- La2CaAl (space group P4mm): DFT-PBEsol (remark: without LO-TO splitting) highest Γ-point phonon frequency 215 1/cm
- Ca2MgNP (space group P4/mmm): PET-OMat-S (machine-learned potential) average volume per atom 18.9 A^3/atom
- BaNi2Si2 (space group C2/m): DFT-r2SCAN electrical resistivity at 300 K 26.6 uOhm cm
- HgMg4S2Te3 (space group R3m): MS0 (remark: doubtful: it includes the strain energy of another functional's geometry) formation energy per atom -1.00 eV per atom
- Ti2Ru5Ir (space group Amm2): r²SCAN+D3(BJ)-ATM average volume per atom 14.0 A^3/atom
- Nb2MoW (space group Ama2): DFT-r2SCAN ρ 11.30 g cm⁻³, mean nearest-neighbor separation 2.640 Å, lattice constant a 5.167 Å, unit-cell parameter b 7.271 Å, lattice constant c 7.286 Å, mean Nb–neighbor distance (14 nearest neighbors) 2.995 Å
- NiPdIn4 (space group P4/mmm): SevenNet-0 (machine-learned potential) (remark: without LO-TO splitting) highest Γ-point phonon frequency 159 1/cm
- SnSi7 (space group R3), +4.5% biaxial strain in the (0001) plane, other dimensions held: GFN1-xTB (tight binding) strain energy 41.44 meV/atom, ⟨σ_∥⟩ (tension positive) 6.114 GPa
- SnGe6Si (space group I-4): DFT-r2SCAN lattice constant a 5.754 Å, lattice constant c 11.50 Å, ρ 5.082 g cm⁻³, mean nearest-neighbor separation 2.460 Å, shortest bond length from Ge to its first coordination sphere 2.426 Å, distance from Ge to its farthest first-shell neighbor 2.611 Å
- SrCaNBr (space group P2/m): DFT (LDA) average volume per atom 21.1 A^3/atom
- Ba3As2P (space group P-62m): PET-OMAD-S+D3(BJ) (machine-learned potential) lowest optical-branch frequency at the BZ center (negative for an imaginary mode) 68.69 1/cm, average lattice thermal conductivity at 300 K 2.620 W/(m K), phonon thermal conductivity perpendicular to the c-axis at 300 K 2.652 W/(m K), c-axis κ_lat at 300 K 2.557 W/(m K), orientation-averaged phonon thermal conductivity at 300 K for isotopically pure material 2.625 W/(m K)
- ZnAlAsSe (space group R3m): PET-OMat-S (machine-learned potential) Voigt–Reuss–Hill shear modulus 34.32 GPa, Young's modulus (Voigt–Reuss–Hill average) 86.48 GPa, elastic stiffness coefficient c11 111.2 GPa, elastic stiffness coefficient c12 37.11 GPa, elastic stiffness coefficient c13 30.21 GPa, elastic stiffness coefficient c33 122.9 GPa